Li2CdZnP2 in R3m, (11-20) surface, 8.4 Å film / MACE-MPA-0 (machine-learned potential) / E_surf 0.53 J/m²
orthorhombic ordered W0.5Mo0.5Si2 in Cmmm, No. 65, (010) surface, t_film = 15.8 Å / DFT-LDA (remark: doubtful: it includes the strain energy of another functional's geometry) / E_surf 2.72 J/m²